First-principles data

| compound | space group | system | theory | remark | result | experiment |
|---|---|---|---|---|---|---|
| Cr3Si-type Nb3Pt | - | Lu-on-Pt substitution (Lu_Pt), 1/8 substitution | HSE06 hybrid DFT | - | ΔE_sub 3.39 eV | - |
| Pb3SnSe4 | I4/mmm | (100) surface, 12.1 Å film | HISS | - | ionization potential 4.60 eV | - |
| monoclinic Mg-Ag-In compound MgAg8In2 | C2/m | (100) surface plane, 21.5 Å thick | GGA-PBEsol | - | work function Φ 4.17 eV | - |
| Sn4Cd3HgS8 | P-3m1 | - | PET-OMat-S (machine-learned potential) | - | C44 1.39 GPa; highest Γ-point phonon frequency of the simulation cell 333.1 cm^-1; isotropic Poisson ratio (VRH) 0.296 | - |
| Hf3VS8 | P2/m | Nb substituting for Hf (site 1 of 3), 1 in 6 | TM | doubtful: it includes the strain energy of another functional's geometry | ΔE_sub 1.79 eV | - |
| orthorhombic W-Rh compound W3Rh5 | Amm2 | neutral W monovacancy (V_W) (site 2 of 3), W-rich environment, 32 atoms per supercell | r2SCAN+SOC | - | E_f 1.94 eV | - |
| monoclinic Ba-Fe-Cu-Ga compound BaFeCuGa5 | C2/m | - | PET-OMat-S (machine-learned potential) | - | aggregate shear-wave velocity VS 2.288 km/s; θD^el 282.0 K | - |
| rhombohedral Ba-Zn-Al compound BaZnAl2 | R-3m | - | PBEsol+D3(BJ) | doubtful: it includes the strain energy of another functional's geometry | formation energy from the elements -0.11 eV per atom | - |
| trigonal Ti-Nb-Al compound Ti2NbAl3 | P-3m1 | W-on-Nb substitution (W_Nb), 1/6 substitution | mBEEF | - | density of electronic states g(E) within roughly 0.4 eV on either side of the Fermi level 0.591 states/eV per atom | - |
| monoclinic Ni-Mn compound NiMn | P2/m | - | HSE06 hybrid DFT | - | calculated electronic band gap 0.00 eV | NiMn (L1_0, P4/mmm): band gap 0 eV (a metal, no gap) |
| monoclinic Zr6C5 (zirconium carbide) | C2/m | (110) surface plane, 14.2 Å thick | GGA-PBEsol | - | density of electronic states g(E) within roughly 0.2 eV on either side of the Fermi level 0.389 states/eV per atom | - |
| monoclinic InGaS2Se | Cm | (010) surface plane, 7.6 Å thick | HSE06 hybrid DFT | - | mean distance to the closest neighbouring atom 2.298 Å; slab thickness between the outermost nuclei 7.822 Å; shortest interatomic distance d_min 2.196 Å | - |
| K2HgSeTe | P21/m | (010) surface, 9.1 Å film | DFT-LDA | - | ionization potential 4.73 eV | - |
| Ba2CuGe2O7 | P-421m | (100) surface, 4.2 Å film | HISS | - | calculated electronic band gap 4.35 eV | - |
| hexagonal Gd2O3 | P-3m1 | - | EV93 | - | max. atomic spin moment ms 6.751 μ_B | - |
| monoclinic Ba2As3P3 | Cm | - | GGA-PBEsol | - | aggregate shear-wave velocity VS 2.187 km/s; θD^el 246.2 K | - |
| orthorhombic Sb2S3 | - | vanadium-on-Sb substitution (3-fold site), 1/16 substitution | rVV10 | - | ΔE_sub -0.55 eV | - |
| Hf2Ni2Zn3 | C2/m | (100) surface, 8.2 Å film | GGA-PBEsol | - | density of electronic states g(E) within roughly 0.2 eV on either side of the Fermi level 0.786 states/eV per atom | - |
| monoclinic PtNb2Se6 (platinum niobium selenide) | C2/m | neutral Se monovacancy (V_Se) (site 1 of 3), vs. pure elements, 27 atoms/cell | GGA-PBEsol | doubtful: it includes the strain energy of another functional's geometry | E_f 2.72 eV | - |
| Co5Pd | P4/mmm | (110) surface, 5.4 Å film | r2SCAN meta-GGA | - | total magnetic moment per atom 1.65 μB per atom | - |
| rhombohedral Nb2Mn3Ge (niobium manganese germanide) | R-3m | neutral Ge monovacancy (V_Ge), 24-atom simulation cell | HSEsol | - | density of electronic states g(E) within roughly 0.4 eV on either side of the Fermi level 0.717 states/eV per atom; spin polarisation near the Fermi level 10.07 %; max. atomic spin moment ms 3.769 μ_B | - |
| tetragonal Sr-Ca-Cu compound SrCa2Cu2 | P4/mbm | Hf-on-Sr substitution (Hf_Sr), 1/6 substitution | rev-vdW-DF2 | - | density of electronic states g(E) within roughly 0.4 eV on either side of the Fermi level 0.713 states/eV per atom | - |
| Nb4V2CN5 | P3m1 | neutral O interstitial, 48-atom cell, from the pure elements | AM05 | doubtful: it includes the strain energy of another functional's geometry | E_f 3.25 eV | - |
| BaLaAgS3 | P21/m | (010) surface, 6.4 Å film | BLYP | - | ionization potential 3.76 eV | - |